At the HSE06 level, a Nb dopant on a Zr site (Nb(Zr)) in ZrO2 (Ccce) (doped at 1 in 8, biaxially strained by +2% in the (110) plane) shows a computed largest spacing between adjacent energy levels near the Fermi level of 3.016 eV, a computed E_LUMO − E_HOMO of 1.792 eV, a net μ_spin per cell of 1 Bohr magnetons and a maximum atom-resolved spin moment of 0.781 Bohr magnetons. In experiments on undoped ZrO2 (phase not stated), the band gap is 5.8 eV (indirect).